According to r2SCAN+rVV10, O-precovered Ru(0001) (θ_O = 0.25 ML, hcp hollows, 2×2) with F adsorbed at 15.9 atoms/nm² (1.01 nm² supercell) (remark: a rebuilt layer, which a real surface needn't reach) has a total number of ruptured back bonds in the cell of 20. At the r2SCAN+rVV10 level, monolayer MoS$_2$ + 5.7 H/nm² adsorbed (1.40 nm² supercell) (remark: a rebuilt layer, which a real surface needn't reach; its electronic state is in doubt) shows a total number of ruptured back bonds in the cell of 7.